Calculations on ZrRhZn in No. 189 with DFT (r2SCAN) yield an orbital-resolved DOS at EF for Zr 4d (eV⁻¹ per Zr atom) of 1.04, an orbital-resolved DOS at EF for Rh 4d (eV⁻¹ per Rh atom) of 0.42 and an orbital-resolved DOS at EF for Zn 3d (eV⁻¹ per Zn atom) of 0.013.
Calculations on ordered Mg0.5Zn0.5InF3 in No. 225 with DFT (r2SCAN) yield a VB1–VB2 splitting of 0.13 eV.
Calculations on Ba2MgZn3Sn4 in P-4m2 with DFT (r2SCAN) yield a ⟨V_Bader⟩(Ba) of 28.1 Å^3, a ⟨V_Bader⟩(Mg) of 7.8 Å^3, a ⟨V_Bader⟩(Zn) of 20.2 Å^3 and a ⟨V_Bader⟩(Sn) of 34.8 Å^3.
Calculations on Nb3SeBr6Cl in P3m1 with r2SCAN+rVV10 yield a shortest Nb–Se bond length of 2.51 Å, a shortest Nb–Br bond length of 2.56 Å and a shortest Nb–Cl bond length of 2.72 Å.
With r2SCAN+rVV10, we obtain for S5I2O18 in C2/c an average Bader charge of S of 3.93 e, an average Bader charge of I of 1.77 e and an average Bader charge of O of -1.29 e.
With DFT (r2SCAN), we obtain for LaCo2In in Pmma a ρλ along the worst axis of 37.7 ×10⁻¹⁶ Ω m².
With DFT (r2SCAN), we obtain for Ce3Au6Sn5 in No. 59 a per-atom electron population of the occupied Sn(5s) states of 1.5, a centroid of the occupied Sn 5s PDOS (EF = 0) of -7.64 eV, a per-atom electron population of the occupied Sn(5p) states of 2.9 and a centroid of the occupied Sn 5p PDOS (EF = 0) of -3.13 eV.
With DFT (r2SCAN), we obtain for YMnCo3B in No. 191 a per-atom electron population of the occupied B(2p) states of 2.8 and a centroid of the occupied B 2p PDOS (EF = 0) of -4.07 eV.
Calculations on V3AlB4 in No. 47 with DFT (r2SCAN) yield a formation energy from the elements of -0.72 eV/atom.
With DFT (r2SCAN), we obtain for YBi3Ti3O12 in Pc a ⟨V_Bader⟩(Y) of 11.8 Å^3, a ⟨V_Bader⟩(Bi) of 18.2 Å^3, a ⟨V_Bader⟩(Ti) of 7.1 Å^3 and a ⟨V_Bader⟩(O) of 12.9 Å^3.
With r2SCAN shifted to the HSE06 gap, we obtain for PaNS in No. 129 a refractive index for 589 nm light polarised normal to the c axis of 4.17 and a refractive index at 589 nm for light polarized along c of 4.03.
Calculations on ZnRuTaO6 in No. 102 with DFT (r2SCAN) yield a B/G ratio of 2.43, a vl of 6.58 km s⁻¹, a shear wave velocity of 3.39 km s⁻¹, an average acoustic velocity of 3.80 km s⁻¹, a Debye temperature of 507 K and a κph,min of 1.5 W m⁻¹ K⁻¹.